DFT results

According to DFT-r2SCAN, rhombohedral ordered Ba0.2Sr0.8 in R-3m has a maximum ρλ over the transport axes of 98.5 ×10⁻¹⁶ Ω m².
According to DFT-r2SCAN, orthorhombic Fe2MnSc2 in Pmmn has a maximum ρλ over the transport axes of 45.9 ×10⁻¹⁶ Ω m².
According to DFT-r2SCAN, orthorhombic Ga6Ni6La in Immm has a maximum ρλ over the transport axes of 23.6 ×10⁻¹⁶ Ω m².
According to DFT-r2SCAN, hexagonal AuY4C2S in P-6m2 has a maximum ρλ over the transport axes of 89.9 ×10⁻¹⁶ Ω m².
According to DFT-r2SCAN, orthorhombic Zr2FeLaN4 in Cmcm has a maximum ρλ over the transport axes of 100 ×10⁻¹⁶ Ω m².
At the DFT-r2SCAN level, hexagonal Sn4Au6Ba in P-6 shows a maximum ρλ over the transport axes of 38.1 ×10⁻¹⁶ Ω m².
According to r2SCAN+rVV10, monoclinic La5SrTe6 in C2/m has a maximum ρλ over the transport axes of 24.1 ×10⁻¹⁶ Ω m².
According to DFT-r2SCAN, LaAg2In3 in C2/m has a maximum ρλ over the transport axes of 38.7 ×10⁻¹⁶ Ω m².